Computed values

PBE run on lonsdaleite (C) (space group P63/mmc), (10-10) surface, 13.1 Å film, hydrogen-capped finished: ionization energy = 2.94 eV
HSE06 run on MgCdAsCl (space group P3m1, no. 156), (11-20)-oriented surface, film 6.6 angstroms in thickness finished: ionization energy = 5.50 eV
PBE run on Sb2Se2Te (space group R3m, no. 160), two-dimensional (2D) nanosheet, 3L (remark: doubtful) finished: ionization energy = 4.13 eV
PBEsol run on CuPt-ordered InGaAs2, (11-20)-oriented surface, film 6.3 angstroms in thickness finished: ionization energy = 5.03 eV